First-principles data

(10$\bar{1}$0) surface of GaN with one NH$_{2}$ bonded to each outermost gallium atom and one H to each outermost nitrogen atom, etch step *Ga + *NH2 + HBr(g) → *Ga-Br + NH3(g) (HBr turning NH2 into NH3), 0.99 nm² surface cell
functional: HSE06-D3(BJ)//r2SCAN+rVV10
remark: not checked against measurements
energy of the separated products relative to the separated reactants: -1.20 eV
reaction energy from separated reactants to separated products at the most favorable site found: -1.34 eV

amorphous Ta$_{2}$O$_{5}$ surface bearing 4.7 OH groups per nm², reaction Ru(tmm)(CO)3 → Ru(tmm)(CO)2* + CO (Ru(tmm)(CO)3 = tricarbonyl(trimethylenemethane)ruthenium) at a full inhibitor layer of trimethoxy(propyl)silane (bound by Si(nPr)(OMe)3 + H* → SiC5H13O2* + CH4O; 1.6 per nm²), less one molecule per cell,, 1.27 nm² supercell
functional: ωB97M-V//r2SCAN+rVV10
remark: not checked against measurements; one patch of a glass that a learned potential made; the slab has a lower form
energy change of reaction from isolated reactants to adsorbed products: 0.26 eV
energy of the separated products relative to the separated reactants: 0.49 eV